Calculated properties

1. monolayer PtSeTe stacked on monolayer indium monoselenide: r2SCAN+rVV10 with HSE06 band edges (remark: this method failed a lab check: barrier for holes) valence band offset ΔE_v (positive if lower in the top layer) -1.57 eV
2. rhombohedral KPrTe2(10-14)/tetragonal tin dioxide (100) heterojunction: r2SCAN+rVV10 with HSE06 band edges (remark: 4f levels left out) valence band offset ΔE_v (positive if lower in the substrate) 3.22 eV, conduction band offset ΔE_c (positive if lower in the substrate) 1.97 eV
3. hexagonal zirconium(10-10) on top of tetragonal copper aluminum diselenide (110), lattice match 4: r2SCAN+rVV10 minimum interfacial distance 2.59 angstrom, interfacial dipole -0.636 eV
4. bilayer CrSiSe3: r2SCAN+rVV10 (remark: this method failed a lab check: work of separation) ideal work of separation 0.286 J m⁻²
5. cubic aluminum antimonide (110) on top of orthorhombic lanthanum gallate (001): r2SCAN+rVV10 work of separation W_sep 1.37 J m⁻², minimum interfacial distance 1.75 angstrom, interfacial dipole 0.884 eV
6. titanium disilicide (111) [Fddd] on top of cubic trimolybdenum silicide (100): r2SCAN+rVV10 work of separation W_sep 4.06 J m⁻², minimum interfacial distance 2.36 angstrom, work function difference (film minus the substrate) 0.488 eV
7. tetragonal lanthanum copper oxysulfide (102)/orthorhombic molybdenum trioxide (100) heterojunction: r2SCAN+rVV10 with HSE06 band edges valence band offset ΔE_v (positive if lower in the substrate) 2.60 eV, conduction band offset ΔE_c (positive if lower in the substrate) 2.25 eV
8. P63/mmc C(0001) on Pnma Sr2Si(001): r2SCAN+rVV10 minimum interfacial distance 2.96 angstrom, interfacial dipole 1.60 eV